* LiNbO3 (C2/m), -1.6% uniaxial strain along [010]: rev-vdW-DF2 calculated band-gap energy 3.55 eV; vs measured: LiNbO3 (R3c): optical gap 3.72 eV (single crystal, undoped)